First-principles data

Q: What does PET-MAD, by classical dynamics at 300 K give for Ga1 Li1 O6 Si2 [Ibam, orthorhombic] (temperature: 1200)?
A: The linear thermal expansivity at 300 K by molecular dynamics using a universal machine-learned force field is 6.5 ppm/K.

Task: estimate the HSEsol result for MgZnTe2 [I-42d].
Answer: total magnetic moment per atom 0.00 Bohr magnetons per atom

Q: What does r2SCAN give for Al4 Mn3 Sc2 [I4/mmm, tetragonal]?
A: The formation energy from the elements is -0.33 eV/atom.

Q: What does r2SCAN+rVV10 give for Cl3 Cs1 Mo1 [P-6m2, hexagonal]?
A: The average volume per atom is 26.4 Å3/atom.

Q: What does r2SCAN give for As1 Cu2 P3 [P-1, triclinic]?
A: The mass per unit volume is 4.85 g/cm³, the energy above the lowest-energy combination of other phases is 12 meV per atom and the atomization energy per atom is 3.59 eV/atom.

Task: estimate the GW (G0W0 from HSE06) result for BaS [Pm-3m].
Answer: calculated band gap 3.19 eV
Measurements on BaS (NaCl structure, Fm-3m) find a band gap of 3.81 eV (2 K, indirect, X-Gamma).

Q: What does r2SCAN give for NaFe2GeN [Cmcm]?
A: The mass per unit volume is 5.30 g/cm³, the energy above the lowest-energy combination of other phases is 112 meV per atom, the atomization energy per atom is 3.89 eV/atom and the density of states at the Fermi level is 0.33 per eV per atom.

Q: What does PBE give for bismuth(III) bromide (BiBr3) [P213, cubic]?
A: The formation energy from the elements is -0.70 eV/atom.
Experimentally, BiBr3 (P21/c) has a formation enthalpy of -276.1 kJ/mol (298 K).

Task: estimate the PBE result for Na3BO3 [Cmcm].
Answer: formation energy from the elements -1.92 eV/atom

Task: estimate the r2SCAN result for Br2 Cl2 Ga1 Na1 [Fmm2, orthorhombic].
Answer: mass per unit volume 2.86 g/cm³, energy above the lowest-energy combination of other phases 19 meV per atom and atomization energy per atom 2.97 eV/atom

Task: estimate the r2SCAN+U+rVV10 result for Cl6 Cr1 Cs2 Sn1 [C2/c, monoclinic].
Answer: mass per unit volume 3.62 g/cm³ and energy above the lowest-energy combination of other phases 18 meV per atom

Q: What does r2SCAN give for Mg1 Y5 [R32, rhombohedral]?
A: The formation energy from the elements is 0.03 eV/atom.

Task: estimate the G0W0 with the Wannier-Mott model (from r2SCAN) result for Br2 Mg2 Na1 P1 [P-3m1, trigonal] (remark: with the binding by the Wannier-Mott model).
Answer: calculated G0W0+BSE optical gap 3.89 eV

Task: estimate the HSE06 result for Li1 Na1 Se1 [Pnma, orthorhombic].
Answer: average volume per atom 19.5 Å3/atom

Task: estimate the r2SCAN+rVV10 result for Bi4 Cl5 O8 Y3 [P4mm, tetragonal].
Answer: mass per unit volume 6.85 g/cm³ and atomization energy per atom 5.05 eV/atom

Q: What does r2SCAN+U give for Cd1 F6 Fe1 [P-31c, trigonal]?
A: The mass per unit volume is 4.37 g/cm³ and the energy above the lowest-energy combination of other phases is 17 meV per atom.

Task: estimate the r2SCAN+rVV10 result for Mn2 O4 Pd1 [P21/c, monoclinic].
Answer: highest magnetic moment on any atom 3.25 μ_B, μ_0M_s 0.00 T and magnetic energy difference ΔE = E_other − EFM (lowest-energy other order) -38 meV per magnetic atom

Q: What does r2SCAN give for K2CoP2 [Cmcm]?
A: The formation energy from the elements is -0.47 eV/atom.

Q: What does an optimally tuned hybrid (PBE-based) give for chalcopyrite AgInS2 [I-42d]?
A: The tuned SR EXX fraction is 27.0 % and the spread of the Wannier function used for tuning is 2.15 Å².

Task: estimate the r2SCAN+U result for Fe3 Li3 O8 Ti1 [R-3m, rhombohedral].
Answer: total magnetic moment per atom 0.00 Bohr magnetons per atom

Task: estimate the r2SCAN result for Li3 Mg1 O5 Os1 [C2/c, monoclinic].
Answer: formation energy from the elements -2.04 eV/atom

Task: estimate the r2SCAN result for Be3 Ni2 Ti1 [P6/mmm, hexagonal].
Answer: total magnetic moment per atom 0.07 Bohr magnetons per atom

Task: estimate the r2SCAN result for Pd2 Zn1 [Pnma, orthorhombic].
Answer: incompressibility 166 GPa

Task: estimate the r2SCAN result for Hg1 Pd3 Sn8 [Pm-3m, cubic].
Answer: shear modulus G 11 GPa and modulus of elasticity in tension 31.5 GPa

Task: estimate the r2SCAN+rVV10 result for Cu1 S1 Tl1 [P213, cubic].
Answer: total magnetic moment per atom 0.00 Bohr magnetons per atom

Task: estimate the HSE06 result for Cd3 Te4 Tl2 [P-4m2, tetragonal].
Answer: calculated minimum direct energy gap 1.50 eV

Q: What does r2SCAN+rVV10 give for As1 Mn4 Rb1 Se3 [Cm, monoclinic]?
A: The mass per unit volume is 4.51 g/cm³, the energy above the lowest-energy combination of other phases is 88 meV per atom and the atomization energy per atom is 3.70 eV/atom.

Q: What does r2SCAN give for Ir1 Nb2 Os4 Ta1 [Cmmm, orthorhombic]?
A: The mass per unit volume is 17.63 g/cm³, the atomization energy per atom is 7.82 eV/atom and the density of states at the Fermi level is 0.39 per eV per atom.

Task: estimate the r2SCAN+D4 result for Cu1 O5 Si2 [Cmc21, orthorhombic].
Answer: formation energy from the elements -2.42 eV/atom

Q: What does r2SCAN give for Al3 N4 Sc1 [Pmn21, orthorhombic]?
A: The mass per unit volume is 3.35 g/cm³, the energy above the lowest-energy combination of other phases is 111 meV per atom and the atomization energy per atom is 5.90 eV/atom.

Task: estimate the r2SCAN result for Ce1 Ni2 Sb2 [P4/nmm, tetragonal].
Answer: formation energy from the elements -0.70 eV/atom

Q: What does PBE give for Be2 Cu7 Si7 Y4 [P1, triclinic]?
A: The calculated band gap is 0.00 eV.